DFT results

pristine W(110), MoCl5 adsorbed on a full inhibitor layer of butanethiol (bound by BuSH → C4H9S* + ½ H2; 6.1 per nm²), 1.48 nm² cell by transition-state theory on rev-vdW-DF2//r2SCAN+rVV10 (remark: not checked against measurements; each molecule is taken to wait as the bound ion; the adsorbed precursor is ionized, so this holds only at about one per cell; with estimated vibrations) -> Arrhenius desorption activation energy of the intact molecule at 400 °C 1.17 eV, log10[k_des,mol (s⁻¹)] at 250 °C 5.6, log10[k_des,mol (s⁻¹)] at 400 °C 8.1, log10[k_des,mol (s⁻¹)] at 550 °C 9.7
a-Si3N4 with 4.3 NH2/nm² and 4.3 NH/nm², bis(cyclopentadienyl)nickel adsorbed, 1.16 nm² cell by transition-state theory on rev-vdW-DF2//r2SCAN+rVV10 (remark: not checked against measurements; one patch of a glass that a learned potential made; the slab has a lower form) -> Arrhenius desorption activation energy of the intact molecule at 250 °C 0.50 eV, log10[k_des,mol (s⁻¹)] at 150 °C 10.4, log10[k_des,mol (s⁻¹)] at 250 °C 11.5, log10[k_des,mol (s⁻¹)] at 350 °C 12.3, log10[k_des,mol (s⁻¹)] at 450 °C 12.8
methylated a-SiO2 (SiOCH model) with 2.8 Si-CH3 and 1.4 OH per nm², bis(cyclopentadienyl)nickel adsorbed on a full inhibitor layer of (dimethylamino)trimethylsilane (bound by SiMe3(NMe2) + H* → SiC3H9* + C2H7N; 0.7 per nm²), 1.45 nm² cell by transition-state theory on HSE06-D3(BJ)//r2SCAN+rVV10 (remark: not checked against measurements; one patch of a glass that a learned potential made; the slab may have a lower form; with estimated vibrations) -> Arrhenius desorption activation energy of the intact molecule at 250 °C 0.55 eV, log10[k_des,mol (s⁻¹)] at 150 °C 9.6, log10[k_des,mol (s⁻¹)] at 250 °C 10.9, log10[k_des,mol (s⁻¹)] at 350 °C 11.7
pristine Ru(0001), tricarbonyl(trimethylenemethane)ruthenium adsorbed on a full inhibitor layer of (tert-butyl)(dimethylamino)dimethylsilane (bound by SiMe2(tBu)(NMe2) → SiC8H20N* + ½ H2; 1.9 per nm²), 1.57 nm² cell by transition-state theory on optB88-vdW//r2SCAN+rVV10 (remark: not checked against measurements; it binds more strongly between the inhibitors; with estimated vibrations) -> Arrhenius desorption activation energy of the intact molecule at 250 °C 0.67 eV, log10[k_des,mol (s⁻¹)] at 150 °C 9.5, log10[k_des,mol (s⁻¹)] at 250 °C 11.1, log10[k_des,mol (s⁻¹)] at 350 °C 12.1
pristine Cu(111), bis(acetylacetonato)dicarbonylruthenium adsorbed on a full inhibitor layer of butanethiol (bound by BuSH → C4H9S* + ½ H2; 6.1 per nm²), less one molecule per cell,, 1.48 nm² cell by transition-state theory on rev-vdW-DF2//r2SCAN+rVV10 (remark: not checked against measurements; with estimated vibrations) -> Arrhenius desorption activation energy of the intact molecule at 250 °C 0.68 eV, log10[k_des,mol (s⁻¹)] at 150 °C 10.6, log10[k_des,mol (s⁻¹)] at 250 °C 12.2
(NH2 + H)/Si(100)-(2×1) (1 NH2 and 1 H per dimer, all NH2 on the same side of the row), MoCl5 adsorbed on a full inhibitor layer of butanethiol (bound by BuSH + NH2* → C4H9S* + NH3; 3.4 per nm²), less one molecule per cell,, 1.18 nm² cell by transition-state theory on HSE06-D3(BJ)//r2SCAN+rVV10 (remark: not checked against measurements; with estimated vibrations) -> Arrhenius desorption activation energy of the intact molecule at 400 °C 1.14 eV, log10[k_des,mol (s⁻¹)] at 250 °C 6.7, log10[k_des,mol (s⁻¹)] at 400 °C 9.1, log10[k_des,mol (s⁻¹)] at 550 °C 10.7
amorphous WO3, OH coverage 4.1 nm⁻² (native WOx model), bis(ethylcyclopentadienyl)ruthenium adsorbed on a full inhibitor layer of 3-hexyne (bound by hexyne + H* → C6H11*; 2.7 per nm²), less one molecule per cell,, 1.46 nm² cell by transition-state theory on optB88-vdW//r2SCAN+rVV10 (remark: not checked against measurements; one patch of a glass that a learned potential made; with estimated vibrations) -> Arrhenius desorption activation energy of the intact molecule at 250 °C 1.13 eV, log10[k_des,mol (s⁻¹)] at 150 °C 4.7, log10[k_des,mol (s⁻¹)] at 250 °C 7.3, log10[k_des,mol (s⁻¹)] at 350 °C 9.0
amorphous HfO2 with 6.7 × 10¹⁴ F atoms/cm², MoO2Cl2 adsorbed, 1.19 nm² cell by transition-state theory on optB88-vdW//r2SCAN+rVV10 (remark: not checked against measurements; includes a rearrangement of the surface; one patch of a glass that a learned potential made; the slab has a lower form) -> Arrhenius desorption activation energy of the intact molecule at 250 °C 1.19 eV, log10[k_des,mol (s⁻¹)] at 150 °C 3.8, log10[k_des,mol (s⁻¹)] at 250 °C 6.5, log10[k_des,mol (s⁻¹)] at 350 °C 8.3, log10[k_des,mol (s⁻¹)] at 450 °C 9.6
bare TiN(100), tricarbonyl(trimethylenemethane)ruthenium adsorbed on a full inhibitor layer of 1,3-dimethylimidazol-2-ylidene (bound by IMe → C5H7N2* + ½ H2; 3.4 per nm²), 1.78 nm² cell by transition-state theory on optB88-vdW//r2SCAN+rVV10 (remark: not checked against measurements; its electronic state is in doubt; with estimated vibrations) -> Arrhenius desorption activation energy of the intact molecule at 250 °C 0.76 eV, log10[k_des,mol (s⁻¹)] at 150 °C 8.4, log10[k_des,mol (s⁻¹)] at 250 °C 10.2, log10[k_des,mol (s⁻¹)] at 350 °C 11.4
La2O3(0001) (hexagonal, hydroxylated, 10.0 OH/nm²), bis(ethylcyclopentadienyl)ruthenium adsorbed on a full inhibitor layer of butanethiol (bound by BuSH + OH* → C4H9S* + H2O; 5.8 per nm²), less one molecule per cell,, 1.20 nm² cell by transition-state theory on optB88-vdW//r2SCAN+rVV10 (remark: not checked against measurements; the slab has a lower form; the surface has many forms, and lower ones may exist; with estimated vibrations) -> Arrhenius desorption activation energy of the intact molecule at 250 °C 0.96 eV, log10[k_des,mol (s⁻¹)] at 150 °C 6.7, log10[k_des,mol (s⁻¹)] at 250 °C 9.0, log10[k_des,mol (s⁻¹)] at 350 °C 10.4
amorphous MoO3 with 4.1 × 10¹⁴ OH/cm² (model of Mo native oxide), HfCl4 adsorbed on a full inhibitor layer of ethanol (bound by EtOH + OH* → C2H5O* + H2O; 3.4 per nm²), less one molecule per cell,, 1.46 nm² cell by transition-state theory on optB88-vdW//r2SCAN+rVV10 (remark: not checked against measurements; one patch of a glass that a learned potential made; with estimated vibrations) -> Arrhenius desorption activation energy of the intact molecule at 250 °C 1.60 eV, log10[k_des,mol (s⁻¹)] at 150 °C -1.3, log10[k_des,mol (s⁻¹)] at 250 °C 2.4, log10[k_des,mol (s⁻¹)] at 350 °C 4.8
pristine Mo(110), MoO2Cl2 adsorbed on a full inhibitor layer of (dimethylamino)dimethyl(3,3,3-trifluoropropyl)silane (bound by SiMe2(C2H4CF3)(NMe2) → SiC7H15NF3* + ½ H2; 2.0 per nm²), less one molecule per cell,, 1.54 nm² cell by transition-state theory on optB88-vdW//r2SCAN+rVV10 (remark: not checked against measurements; with estimated vibrations) -> Arrhenius desorption activation energy of the intact molecule at 400 °C 4.95 eV, log10[k_des,mol (s⁻¹)] at 250 °C -29.5, log10[k_des,mol (s⁻¹)] at 400 °C -18.9, log10[k_des,mol (s⁻¹)] at 550 °C -12.2
pristine Rh(111), tricarbonyl(trimethylenemethane)ruthenium adsorbed on a full inhibitor layer of aniline (bound by aniline → C6H6N* + ½ H2; 3.0 per nm²), less one molecule per cell,, 0.99 nm² cell by transition-state theory on rev-vdW-DF2//r2SCAN+rVV10 (remark: not checked against measurements; its electronic state is in doubt; r2SCAN+rVV10's magnetism here may be an artefact; with estimated vibrations) -> Arrhenius desorption activation energy of the intact molecule at 250 °C 0.53 eV, log10[k_des,mol (s⁻¹)] at 150 °C 11.2, log10[k_des,mol (s⁻¹)] at 250 °C 12.5
rutile SnO2(110) terminated by 4.7 terminal and 4.7 bridging OH groups per nm², HfCl4 adsorbed, 1.29 nm² cell by transition-state theory on r2SCAN+rVV10 (remark: not checked against measurements; sensitive to the slab's thickness) -> Arrhenius desorption activation energy of the intact molecule at 250 °C 1.82 eV, base-10 logarithm of the Arrhenius A factor for non-dissociative desorption in s⁻¹ at 250 °C 16.8, log10[k_des,mol (s⁻¹)] at 150 °C -4.9, log10[k_des,mol (s⁻¹)] at 250 °C -0.7, log10[k_des,mol (s⁻¹)] at 350 °C 2.0, log10[k_des,mol (s⁻¹)] at 450 °C 4.0
a-Al2O3 with an OH site density of 7.2 sites/nm², diethylzinc adsorbed on a full inhibitor layer of (dimethylamino)trimethylsilane (bound by SiMe3(NMe2) + H* → SiC3H9* + C2H7N; 2.7 per nm²), less one molecule per cell,, 1.11 nm² cell by transition-state theory on ωB97M-V//r2SCAN+rVV10 (remark: not checked against measurements; one patch of a glass that a learned potential made; the slab has a lower form; with estimated vibrations) -> Arrhenius desorption activation energy of the intact molecule at 250 °C 1.27 eV, log10[k_des,mol (s⁻¹)] at 150 °C 3.5, log10[k_des,mol (s⁻¹)] at 250 °C 6.4, log10[k_des,mol (s⁻¹)] at 350 °C 8.4